single F atom inserted into amorphous Ru<sub>72</sub>B<sub>28</sub>, single model, ground-state site, Ru neighbours (2.16, 2.23, 2.31, 2.37, 2.58 Å) by r2SCAN meta-GGA (remark: a most stable site has a host atom moved to another place, and a lower one may have been missed; a learned potential made the glass) => vibration frequency of the softest of the three fluorine modes in a static host 213 cm^-1, F vibrational frequency (host atoms fixed, middle of three modes) 236 cm^-1, highest of the three normal-mode frequencies of fluorine in a rigid host 302 cm^-1